{"compound": "In4Al2PAs5", "space_group": "P3m1", "method": "PBEsol", "θD^el [K]": 277.0}